Calculations on the reaction C2H3O2* + H2 → AcOH + H* at a full inhibitor layer of acetic acid (bound by AcOH + OH* → C2H3O2* + H2O; 5.4 per nm²) on amorphous Al2O3 with 7.2 OH per nm² (1.11 nm² cell) with r²SCAN+rVV10 (remark: one patch of a glass that a learned potential made; the reference surface relaxed to a lower form; the slab has a lower form) yield a Bader charge of the reacting Al atom at the transition state of 2.57 e.
With r²SCAN-D4//ωB97X-D3(BJ), we obtain for the gas-phase dissociation HiPr-fmd → iPr-fmd + H (parent molecule: N,N'-diisopropylformamidine) (remark: not checked against measurements) a bond dissociation energy at 0 K of 3.86 eV.
Calculations on (Al, H) co-doped rutile TiO2 (1 Ti-site Al and 1 interstitial H in 8 f.u.) ((101) film strained to lattice-match MoO2, minimum-energy configuration among those sampled, P1 space group, ideal rutile coordinate system) with PBEsol (remark: the same calculation in PBEsol on the r2SCAN+rVV10 structure missed its lab check; for one orientation of the dopants) yield an optical permittivity along a of 5.69, an optical permittivity along b of 5.79 and an optical permittivity along c of 7.16.
Calculations on an O atom (bonded to 1 In and 2 Ga; 3.42 Å from the defect) (the higher in coupling of 2 such) at interstitial H (charge +1; as a hydroxyl; nearest metals In at 2.6 Å, In at 2.7 Å, In at 2.7 Å, In at 3.0 Å and Ga at 3.0 Å) in amorphous In-Ga oxide (In:Ga = 1:1) with HSE06 on r²SCAN geometries (remark: such values missed their lab check; a learned potential made the glass; includes a lasting rearrangement of the glass) yield a quadrupole coupling C_Q of ¹⁷O of 6.80 MHz.
With r2SCAN, we obtain for Cl on O's site in amorphous InGaZnO4 (cooled at 270 K/ps) (at an O site originally bonded to Ga at 1.83 Å, Zn at 2.02 Å, In at 2.14 Å, In at 2.21 Å) (remark: a learned potential made the glass; not checked against measurements; one site in one model) a reaction energy of filling the O vacancy (negative if favourable) (from ½Cl2, charge 0 when empty and +1 when filled, Fermi level at the conduction band minimum) of -1.62 eV and a reaction energy of filling the O vacancy (negative if favourable) (from ½Cl2, charge +2 when empty and +1 when filled, Fermi level at the conduction band minimum) of -1.44 eV.
With B2GP-PLYP-D3(BJ)//ωB97X-D3(BJ), we obtain for the gas-phase ion-pair formation e⁻ + InCl3(py) → InCl3⁻ + pyridine⁺ + e⁻ (py: pyridine) (remark: not checked against measurements) a thermochemical threshold energy at 0 K of 8.20 eV.
With optB88-vdW//rev-vdW-DF2, we obtain for Al(C2H5)3_ad → Al(C2H5)2_ad + C2H5_ad on CuAl2(001) (θ phase, Al-terminated, 6.2 preadsorbed C2H5/nm²) (surface cell area 1.46 nm²) (remark: the same calculation in rev-vdW-DF2 missed its lab check on clean surfaces' barriers; the surface itself rearranges; the layer rearranges into a higher form than its reference, and a lower one may exist) an activation barrier from the adsorbed reactant of 2.44 eV and an energy of the transition state relative to the gas-phase reactant of 1.61 eV.
Calculations on the reaction Hf(N(CH3)2)2* → Hf(N(CH3)2)* + N(CH3)2* on Si-terminated HfSi(210) (axes b < c < a) with harmonic transition-state theory on optB88-vdW//rev-vdW-DF2 (remark: the same calculation in rev-vdW-DF2 missed its lab check on barriers; the saddle has no imaginary mode on a rigid slab) yield a log10 of the forward rate constant in s⁻¹ (200 °C) of -1.9, a log10 of the forward rate constant in s⁻¹ (300 °C) of 0.8, a log10 of the forward rate constant in s⁻¹ (400 °C) of 2.7 and a log10 of the backward rate constant in s⁻¹ (300 °C, per site at unit coverages) of 9.5.
Calculations on complex formation in aqueous solution according to [Cu(C3H4N2)(H2O)3]⁺ + C3H4N2 ⇄ [Cu(C3H4N2)2]⁺ + 3 H2O (ligand, in any protonation state: pyrazole) with ωB97M-V/C-PCM//B3LYP-D4 with no outer waters (remark: the same calculation in ωB97M-V/SMD missed its lab check) yield a log10 of the binding constant at 25 °C of 4.4.
With HSE06 on r²SCAN geometries, we obtain for an In atom (bonded to 5 O at 2.02 to 2.61 Å) in amorphous indium gallium zinc oxide with an atomic ratio of In:Ga:Zn = 4:2:3 (defect-free quenched configuration #2) (remark: such values missed their lab check, which had only other elements; a learned potential made the glass) a quadrupole coupling C_Q of ¹¹⁵In of 217 MHz.
With CCSD(T)//PBE0-D3(BJ), we obtain for the gas-phase reaction [TaCl5]2 → 2 TaCl5 (remark: not checked against measurements) a dissociation enthalpy at 298 K of 67.8 kJ/mol.
Calculations on fluorite-type PtGa2 in Fm-3m with PBEsol (remark: not checked against measurements) yield a ballistic conductance per area (across the (001) plane) of 0.948 ×10¹⁵ S/m², a ballistic conductance per area (across the (110) plane) of 0.898 ×10¹⁵ S/m², a ballistic conductance per area (across the (111) plane) of 0.943 ×10¹⁵ S/m² and a ballistic conductance per area (mean over all planes) of 0.928 ×10¹⁵ S/m².
With transition-state theory with Eckart tunneling on CCSD(T)//ωB97X-D3(BJ), we obtain for the gas-phase ligand-exchange reaction AlH(CH3)2 + Si2H6 → AlH2(CH3) + CH3SiH2SiH3 (remark: not checked against measurements) a log10 of the rate constant in cm³ molecule⁻¹ s⁻¹ (100 °C, high-pressure limit) of -28.6, a log10 of the rate constant in cm³ molecule⁻¹ s⁻¹ (200 °C, high-pressure limit) of -25.7, a log10 of the rate constant in cm³ molecule⁻¹ s⁻¹ (300 °C, high-pressure limit) of -23.8 and a log10 of the rate constant in cm³ molecule⁻¹ s⁻¹ (400 °C, high-pressure limit) of -22.4.
Calculations on Ir_Si in 4H-SiC (Si_h site, net magnetic moment 2 μB when the charge is -1 and 3 μB when it is -2) with HSE06 (remark: such energies were too low in their lab check) yield a vertical emission energy if radiative (electron capture at charge -1) of 0.05 eV, a vertical photoionization energy (electron release from charge -2) of 0.62 eV, a vertical emission energy if radiative (hole capture at charge -2) of 2.52 eV and a vertical photoionization energy (hole release from charge -1) of 3.09 eV.
With r²SCAN-D4//PBE0-D3(BJ), we obtain for the gas-phase reaction SiCl3(NMe2) → SiHCl3 + MeN=CH2 (remark: not checked against measurements) a reaction enthalpy at 298 K of 168.9 kJ/mol.
Calculations on an intermediate of the gas-phase ligand exchange Mo(CH2CHCH2)Cp(CO)2 + AlCl3 → Mo(CH2CHCH2)Cl(CO)2 + AlCpCl2 (singlet, with both the old and the new bonds) with ωB97X-D3(BJ) yield a Al-C distance (bond that the reaction forms) of 1.99 Å and a Al-C Mayer bond order (bond that the reaction forms) of 1.04.